{"formula": "amorphous Al84Nb16 oxide", "xc": "r2SCAN+rVV10", "remark": "a learned potential made the glass; this method failed its lab check; its conductivities tend to be low", "Allen-Feldman thermal conductivity at 600 K [W/m·K]": 1.66}